Computed values

Crystal; System; Theory; Remark; ⁶⁷Zn quadrupolar coupling constant C_Q [MHz]; η (EFG)
a-InGaZnO4 at a low density of 4.75 g/cm³; "Zn atom (bonded to 4 O; 3.52 Å from the defect) at an O vacancy (charge +2; the missing O was bonded to 1 In and 2 Ga; nearest metals In at 2.5 Å, Ga at 2.6 Å, Ga at 2.8 Å, Zn at 3.3 Å and Zn at 3.3 Å)"; r2SCAN meta-GGA; "such values missed their lab check; a learned potential made the glass"; 45.4; 0.59